At the r²SCAN level, amorphous boron silicon magnesium aluminum oxide (B0.31Si0.3Mg0.27Al0.12O1.515) (remark: a learned potential made the glass) shows a DC dielectric constant of 5.69.
At the r2SCAN+rVV10 level, amorphous aluminum tantalum hafnium oxide (Al0.46Ta0.29Hf0.25O1.915) (remark: a learned potential made the glass) shows a ρ of 6.625 g/cm3, a Young's modulus of 132 GPa, a cation coordination number (mean) of 5.43, an avg. bond length of 1.953 Å and an energy of formation ΔEf of -3.28 eV per atom.
At the r²SCAN level, amorphous silicon calcium aluminum oxide (Si0.39Ca0.34Al0.27O1.525) (remark: a learned potential made the glass) shows a DC dielectric constant of 7.80.
According to r2SCAN with HSE06's shift, amorphous yttrium niobium oxide (Y0.64Nb0.36O1.86) (remark: a learned potential made the glass) has a calculated optical gap E_opt from Tauc extrapolation of 4.62 eV and an index of refraction (n) for 633 nm light of 2.083.
At the r²SCAN level, amorphous zirconium aluminum hafnium oxide (Zr0.63Al0.27Hf0.1O1.865) (remark: a learned potential made the glass) shows a DC dielectric constant of 21.0.
At the r2SCAN+rVV10 level, a-Zr-Sr-O (cation ratio Zr:Sr = 81:19) (remark: a learned potential made the glass) shows a ρ of 5.190 g/cm3, a Young's modulus of 110 GPa, a cation coordination number (mean) of 6.49, an avg. bond length of 2.232 Å and an energy of formation ΔEf of -3.61 eV per atom.
According to r2SCAN+rVV10, amorphous aluminum titanium hafnium oxide (Al0.69Ti0.16Hf0.15O1.655) (remark: a learned potential made the glass) has a ρ of 4.524 g/cm3, a Young's modulus of 159 GPa, a cation coordination number (mean) of 5.10, an avg. bond length of 1.898 Å and an energy of formation ΔEf of -3.32 eV per atom.
According to r²SCAN, amorphous Ta56Sc44 oxide (remark: a learned potential made the glass) has a DC dielectric constant of 19.4.
According to r2SCAN with HSE06's shift, a-Ge-Se-Ga-As (31 at.% Se, 12 at.% Ga and 11 at.% As, balance Ge) (remark: a learned potential made the glass) has an index of refraction (n) for 1550 nm light of 4.119.
At the r2SCAN with HSE06's shift level, a-IWO (In:W = 84:16) (remark: a learned potential made the glass) shows a calculated optical gap E_opt from Tauc extrapolation of 3.03 eV and an index of refraction (n) for 633 nm light of 2.116.
According to r²SCAN, a-Al13.7Hf11.9Si10.5O60.7N3.2 (remark: a learned potential made the glass) has a DC dielectric constant of 10.0.
At the r²SCAN level, amorphous strontium silicon aluminum oxide (Sr0.55Si0.23Al0.22O1.34) (remark: a learned potential made the glass) shows a per-atom formation energy of -3.168 eV per atom.
At the r2SCAN+rVV10 level, amorphous Sn67In25Si8 oxide (remark: a learned potential made the glass) shows a ρ of 6.283 g/cm3, a Young's modulus of 120 GPa, a cation coordination number (mean) of 5.66, an avg. bond length of 2.063 Å and an energy of formation ΔEf of -1.84 eV per atom.
According to r2SCAN with HSE06's shift, amorphous Ge38Sb7S55 (remark: a learned potential made the glass) has an index of refraction (n) for 1550 nm light of 2.773.
At the r2SCAN+rVV10 level, amorphous Hf90La10 oxide (remark: a learned potential made the glass) shows a ρ of 9.076 g/cm3, a Young's modulus of 138 GPa, a cation coordination number (mean) of 6.45, an avg. bond length of 2.145 Å and an energy of formation ΔEf of -3.74 eV per atom.
According to r²SCAN, amorphous Si57Ca43 oxide (remark: a learned potential made the glass) has a DC dielectric constant of 7.33.
According to r2SCAN with HSE06's shift, a-Hf25.1Zr9.3O59.8N5.9 (remark: a learned potential made the glass) has a calculated optical gap E_opt from Tauc extrapolation of 4.16 eV and an index of refraction (n) for 633 nm light of 2.212.
According to r2SCAN+rVV10, amorphous Hf31Zr31Al25Si13 oxynitride with 28% N (remark: a learned potential made the glass) has a ρ of 6.204 g/cm3, a Young's modulus of 157 GPa, a cation coordination number (mean) of 5.47, an avg. bond length of 2.036 Å and an energy of formation ΔEf of -2.88 eV per atom.
At the r²SCAN level, amorphous zirconium aluminum yttrium oxide (Zr0.51Al0.3Y0.19O1.755) (remark: a learned potential made the glass) shows a DC dielectric constant of 18.0.
At the r2SCAN with HSE06's shift level, amorphous Sb59As9S32 (remark: a learned potential made the glass; this method failed a lab check: Tauc gap, between like materials) shows a calculated optical gap E_opt from Tauc extrapolation of 0.553 eV.
According to r2SCAN with HSE06's shift, amorphous indium magnesium zinc germanium oxide (In0.6Mg0.28Zn0.07Ge0.05O1.35) (remark: a learned potential made the glass) has an index of refraction (n) for 633 nm light of 2.023.
At the r2SCAN with HSE06's shift level, a-Si:H (43 at.% H, density 1.873 g/cm³) (remark: a learned potential made the glass; this method failed a lab check: refractive index) shows an index of refraction (n) for 633 nm light of 3.132.
At the r2SCAN+rVV10 level, amorphous Si75Al14Zn11 oxide (remark: a learned potential made the glass) shows a ρ of 2.544 g/cm3, a Young's modulus of 76.3 GPa, a cation coordination number (mean) of 4.02, an avg. bond length of 1.680 Å and an energy of formation ΔEf of -2.86 eV per atom.
At the r2SCAN with HSE06's shift level, a-(Hf0.56Zr0.28Si0.16)O2 (remark: a learned potential made the glass) shows a calculated optical gap E_opt from Tauc extrapolation of 5.38 eV and an index of refraction (n) for 633 nm light of 2.032.
According to r2SCAN with HSE06's shift, amorphous Bi65W35 oxide (remark: a learned potential made the glass) has a calculated optical gap E_opt from Tauc extrapolation of 3.46 eV and an index of refraction (n) for 633 nm light of 2.111.
According to r2SCAN+rVV10, a-ITO (In:Sn = 58:42) (remark: a learned potential made the glass) has a ρ of 6.770 g/cm3, a Young's modulus of 116 GPa, a cation coordination number (mean) of 5.77, an avg. bond length of 2.120 Å and an energy of formation ΔEf of -1.77 eV per atom.
At the r²SCAN level, a-Sn-Al-In-Zn-O (cation ratio Sn:Al:In:Zn = 77:10:8:5) (remark: a learned potential made the glass) shows a DC dielectric constant of 15.0.
At the r2SCAN with HSE06's shift level, a-Se-Sb-Si (27 at.% Sb and 19 at.% Si, balance Se) (remark: a learned potential made the glass; this method failed a lab check: Tauc gap, between like materials) shows a calculated optical gap E_opt from Tauc extrapolation of 1.27 eV.
At the r2SCAN+rVV10 level, amorphous tantalum hafnium oxide (Ta0.74Hf0.26O2.37) (remark: a learned potential made the glass) shows a ρ of 8.025 g/cm3, a Young's modulus of 106 GPa, a cation coordination number (mean) of 5.87, an avg. bond length of 2.003 Å and an energy of formation ΔEf of -3.19 eV per atom.
According to r2SCAN+rVV10, a-(Al0.8Y0.2)2O3 (remark: a learned potential made the glass) has a ρ of 3.600 g/cm3, a Young's modulus of 128 GPa, a cation coordination number (mean) of 4.85, an avg. bond length of 1.942 Å and an energy of formation ΔEf of -3.35 eV per atom.
According to r2SCAN with HSE06's shift, amorphous Zr76La24 oxide (remark: a learned potential made the glass) has a calculated optical gap E_opt from Tauc extrapolation of 5.16 eV and an index of refraction (n) for 633 nm light of 2.146.
At the r²SCAN level, a-Ti-Ta-O (cation ratio Ti:Ta = 83:17) (remark: a learned potential made the glass) shows a DC dielectric constant of 30.9.